Calculated properties

Q: What does r²SCAN with semicore states give for an O atom (bonded to 3 In and 1 Zn at 2.13 to 2.25 Å) in amorphous indium gallium zinc oxide with an atomic ratio of In:Ga:Zn = 10:1:1 (quenched sample no. 1, free of defects) (remark: such values missed their lab check; a learned potential made the glass)?
A: The quadrupole coupling C_Q of ¹⁷O is 1.99 MHz.

Q: What does DFT-r2SCAN give for a Zn atom (bonded to 3 O; 2.37 Å from the defect) at an O vacancy (charge 0; the missing O was bonded to 1 Ga and 2 Zn; nearest metals Ga at 1.4 Å, Zn at 1.6 Å, Zn at 2.4 Å, Zn at 3.2 Å and In at 3.5 Å) in amorphous InGaZnO4 of low density (5.24 g/cm³) (remark: not checked against measurements; a learned potential made the glass; with the core hole its sign may differ)?
A: The initial-state Zn 1s binding-energy shift (relative to its element's mean in the defect-free film) is 0.77 eV and the initial-state Zn 1s binding-energy shift (relative to the same atom without the defect) is 0.12 eV.

Task: estimate the r²SCAN ΔSCF on HSE06 geometries result for a Si atom (bonded to 1 O at 1.65 Å, 1 N at 1.79 Å and 2 C at 1.80 to 1.92 Å; 1.8 Å from the defect's centre; 0.7 Å into the 4H-SiC from the interface) at a C dangling bond (backed by three Si) (charge -1; 0.7 Å into the 4H-SiC from the interface) in a stack of nitrided SiO2 on the (11-20) face of 4H-SiC (remark: atoms' shifts narrowly missed their lab check; one small model of the interface; the frozen core made Si's shifts 12% too large in test molecules).
Answer: core-level Si 2p binding-energy shift (relative to the same atom without the defect) -1.09 eV

Task: estimate the ωB97X-D3(BJ) result for gaseous Mg(SiH3)Cl (name: chloro(silyl)magnesium).
Answer: Hirshfeld charge on the Mg atom 0.58 e, Hirshfeld charge on the silyl ligand -0.20 e and Hirshfeld charge on the Cl atom -0.38 e

Task: estimate the rev-vdW-DF2 result for the band of the Si-H stretch of SiH3 bonded to Ge (one mode per cell) at the reacting site before the step SiH3* → SiH* + H2(g) (at two bonded surface atoms (Ge-SiH3 and Ge-H)) on (110)-oriented silicon with hydrogen surface termination outside the reaction site (computational cell 1.3 nm² in area) (remark: not checked against measurements).
Answer: infrared intensity (per cell, field normal to the surface) 0.0 km/mol

Task: estimate the LAK on r²SCAN geometries result for an O atom (bonded to 2 In and 1 Ga; to 3 In and 1 Ga without the defect; 1.49 Å from the defect) at interstitial H (charge -1; as a hydroxyl; nearest metals Ga at 2.4 Å, In at 2.5 Å, Ga at 2.6 Å, In at 2.6 Å and In at 2.7 Å) in indium gallium oxide (amorphous, 2 In per 1 Ga) (remark: such values missed their lab check; a learned potential made the glass; metals trap two of the electrons, and in HSE06 such forms are almost never as stable as charge +1).
Answer: quadrupole coupling C_Q of ¹⁷O 2.96 MHz

Task: estimate the r²SCAN+rVV10 result for ZrO2 in space group Pca2₁ (No. 29) ((111) film, εxx = εyy = -1%).
Answer: volume per cation site 33.50 Å³, mean polar displacement of the anions from their fluorite sites 0.296 Å and mean in-plane stress (positive if tensile) -4.0 GPa

Task: estimate the transition-state theory on optB88-vdW//r²SCAN+rVV10 result for (ethylcyclopentadienyl)(pyrrolyl)ruthenium adsorbed on β-Si3N4(0001) with 6.0 OH/nm² and 6.0 NH/nm² (1.50 nm² of surface per supercell) (remark: not checked against measurements; the slab has a lower form).
Answer: Arrhenius activation energy of molecular desorption (250 °C) 1.11 eV, log10 of the rate constant of molecular desorption in s⁻¹ (150 °C) 5.0, log10 of the rate constant of molecular desorption in s⁻¹ (250 °C) 7.5, log10 of the rate constant of molecular desorption in s⁻¹ (350 °C) 9.2 and log10 of the rate constant of molecular desorption in s⁻¹ (450 °C) 10.5